With r2SCAN, we obtain for Mg2Pd8As (Immm) a Pd 4d PDOS per atom integrated over occupied states of 9.4, a barycentre of the filled part of the Pd 4d band referenced to the Fermi energy of -2.66 eV, an As 4s PDOS per atom integrated over occupied states of 1.6, a barycentre of the filled part of the As 4s band referenced to the Fermi energy of -12.10 eV, an As 4p PDOS per atom integrated over occupied states of 3.3 and a barycentre of the filled part of the As 4p band referenced to the Fermi energy of -4.88 eV.
With r2SCAN, we obtain for Ag2GeAsSe4 (P1) an Ag 4d PDOS per atom integrated over occupied states of 9.8, a barycentre of the filled part of the Ag 4d band referenced to the Fermi energy of -3.80 eV, a Ge 4s PDOS per atom integrated over occupied states of 1.8, a barycentre of the filled part of the Ge 4s band referenced to the Fermi energy of -7.16 eV, a Ge 4p PDOS per atom integrated over occupied states of 2.1 and an As 4s PDOS per atom integrated over occupied states of 1.9.
With r2SCAN+rVV10, we obtain for triclinic KLiSn₂Cl₆ (P1, No. 1) a dNN(Li–Cl) of 2.47 Å, a dNN(Sn–Cl) of 2.54 Å and a dNN(K–Cl) of 3.06 Å.
With r2SCAN, we obtain for tetragonal ZrNi₂Ge₂ (P4/nmm, No. 129) a mean ε2 over 800–2500 nm (interband only, no Drude term) of 29.
Calculations on monoclinic Cu₃RhF₉ (Cc, No. 9) with r2SCAN+U yield an energy above the ground-state hull of 122 meV per atom and a mass density of 4.71 g/cm^3.
Calculations on cubic Nb₃Co₃N (Fd-3m, No. 227) with r2SCAN yield an E_form of -0.5 eV/atom.
Calculations on GdRhIn2 (Cmcm) with r2SCAN yield a mean Bader charge on gadolinium atoms of 1.49 e, a mean Bader charge on rhodium atoms of -1.30 e and a mean Bader charge on indium atoms of -0.09 e.
With r2SCAN, we obtain for hexagonal Ca₃IrIn₃Ge₂ (P-62m, No. 189) a free-carrier plasma energy without interband screening of 3.43 eV, a smallest eigenvalue of the unscreened plasma frequency tensor of 3.24 eV, a lowest plasmon frequency of 12.95 eV, an opaque-surface solar absorptance α_sol of 49 %, a luminous transmittance of a 10 nm thick film of 24 % and a hyperbolic bandwidth of 0.00 eV.